PBEsol run on Hf0.5Zr0.5O2 in the polar orthorhombic phase (space group Pca2_1, No. 29) with uncompensated V_O on 1.56% of O sites, unstressed, disorder represented by a single Hf16Zr16O63 quasirandom cell (remark: not checked against measurements) finished: VRH bulk modulus = 210 GPa, shear modulus (Voigt–Reuss–Hill average) = 107 GPa
PBEsol run on polar Pca2₁ phase of HfO2 with 3.12 cat.% La and 3.12 cat.% Nb, unstressed, disorder represented by a single Hf30LaNbO64 quasirandom cell (remark: not checked against measurements) finished: VRH bulk modulus = 212 GPa, shear modulus (Voigt–Reuss–Hill average) = 108 GPa
r2SCAN+rVV10 run on monoclinic (P21/c) ZrO2 with Sn on 12.5% of the cation sites, stress-free, one quasi-random Zr28Sn4O64 cell (remark: not checked against measurements) finished: VRH bulk modulus = 161 GPa, shear modulus (Voigt–Reuss–Hill average) = 83 GPa
LDA run on Tm-substituted polar orthorhombic ZrO2 with Tm on 18.8% of cation sites and 4.69% of the O sites vacant to compensate it, unstressed, disorder represented by a single Zr26Tm6O61 quasirandom cell (remark: not checked against measurements; the polar phase is strongly distorted) finished: VRH bulk modulus = 210 GPa, shear modulus (Voigt–Reuss–Hill average) = 85 GPa
r2SCAN+rVV10 run on polar orthorhombic (Pca21) Hf0.5Zr0.5O2 with Sc on 3.12% of the cation sites and P on 3.12% of the cation sites, stress-free, one quasi-random Hf15Zr15ScPO64 cell (remark: not checked against measurements) finished: VRH bulk modulus = 205 GPa, shear modulus (Voigt–Reuss–Hill average) = 103 GPa
r2SCAN run on Hf0.25Zr0.75O2 in the polar orthorhombic phase (space group Pca2_1, No. 29) with uncompensated V_O on 1.56% of O sites, unstressed, disorder represented by a single Zr24Hf8O63 quasirandom cell (remark: not checked against measurements) finished: VRH bulk modulus = 206 GPa, shear modulus (Voigt–Reuss–Hill average) = 108 GPa
r2SCAN+rVV10 run on Hf0.5Zr0.5O2, tetragonal, S.G. P42/nmc, 12.5% of cation sites occupied by Ce, unstressed, disorder represented by a single Hf14Zr14Ce4O64 quasirandom cell (remark: not checked against measurements) finished: VRH bulk modulus = 191 GPa, shear modulus (Voigt–Reuss–Hill average) = 69 GPa
r2SCAN+rVV10 run on Er-substituted polar orthorhombic ZrO2 with Er on 6.25% of cation sites and 1.56% of the O sites vacant to compensate it, unstressed, disorder represented by a single Zr30Er2O63 quasirandom cell (remark: not checked against measurements) finished: VRH bulk modulus = 208 GPa, shear modulus (Voigt–Reuss–Hill average) = 100 GPa
r2SCAN+rVV10 run on monoclinic (P21/c) Hf0.5Zr0.5O2 with Lu on 6.25% of the cation sites and compensating vacancies on 1.56% of the O sites, stress-free, one quasi-random Hf15Zr15Lu2O63 cell (remark: not checked against measurements) finished: VRH bulk modulus = 187 GPa, shear modulus (Voigt–Reuss–Hill average) = 94 GPa
LDA run on polar orthorhombic (space group No. 29) ZrO2 co-substituted with Y (6.25% of cation sites) and Ge (3.12% of cation sites) plus compensating O-site vacancies (1.56% of O sites), unstressed, disorder represented by a single Zr29Y2GeO63 quasirandom cell (remark: not checked against measurements) finished: VRH bulk modulus = 209 GPa, shear modulus (Voigt–Reuss–Hill average) = 90 GPa
HSE06 run on Fe-substituted polar orthorhombic HfO2 with Fe on 6.25% of cation sites and 1.56% of the O sites vacant to compensate it, unstressed, disorder represented by a single Hf30Fe2O63 quasirandom cell (remark: not checked against measurements) finished: VRH bulk modulus = 191 GPa, shear modulus (Voigt–Reuss–Hill average) = 105 GPa
PBEsol run on polar orthorhombic (Pca21) HfO2 with Y on 12.5% of the cation sites and compensating vacancies on 3.12% of the O sites, with the dopants filling adjacent cation planes in turn, normal to the polar phase's c axis, stress-free, Hf28Y4O62 cell (remark: not checked against measurements; a more distorted form of the stress-free polar phase is lower) finished: VRH bulk modulus = 209 GPa, shear modulus (Voigt–Reuss–Hill average) = 98 GPa